the gas-phase dissociation SiH2(NCMe) → SiH2 + MeCN, NCMe: acetonitrile
functional: ωB97M-V//ωB97X-D3(BJ)
remark: not checked against measurements
dissociation energy at 0 K: 0.84 eV

gas-phase proton-transfer reaction SiH(CH3)3 + N2H4 → SiH(CH3)2(NHNH2) + CH4
functional: ωB97M-V//ωB97X-D3(BJ)
enthalpy change of the reaction at 298 K: -59.4 kJ/mol
Gibbs free energy of the products relative to the reactants at 100 °C and 1 bar: -56.3 kJ/mol
Gibbs free energy of the products relative to the reactants at 200 °C and 1 bar: -55.2 kJ/mol
Gibbs free energy of the products relative to the reactants at 300 °C and 1 bar: -54.1 kJ/mol
Gibbs free energy of the products relative to the reactants at 400 °C and 1 bar: -53.0 kJ/mol

alpha-AlTi3C2, orientation-averaged, single crystal, diffuse surface scattering (p = 0)
functional: r²SCAN + a Boltzmann size-effect model
remark: not checked against measurements; its bulk resistivity comes from a calculation that missed its lab check
film resistivity ρ at t = 5 nm, T = 295 K: 64.4 micro-ohm cm
film resistivity ρ at t = 10 nm, T = 295 K: 47.8 micro-ohm cm
film resistivity ρ at t = 20 nm, T = 295 K: 38.7 micro-ohm cm
film resistivity ρ at t = 50 nm, T = 295 K: 33.2 micro-ohm cm

amorphous InGaZnO4 with a surface OH concentration of 6.9 per nm², reaction O-H* + O-Zr(NEtMe)3* → (O)2Zr(NEtMe)2* + HNEtMe (later ligand exchange; following O-H* + Zr(NEtMe)4 → O-Zr(NEtMe)3* + HNEtMe; the grafted Zr is bonded to one O and one OH of the surface), surface cell area 1.16 nm²
functional: HSE06-D3(BJ)//r²SCAN+rVV10
remark: r2SCAN+rVV10 missed its lab check on barriers; a higher saddle may lie on the way; may be largely strain; one patch of a glass that a learned potential made; other bonds change too; the saddle covers only a later part of the step; the saddle may be that of another motion
Ea,rev (from adsorbed products): 0.99 eV
overall activation energy, largest rise from any state to a later one, with desorption included: 1.01 eV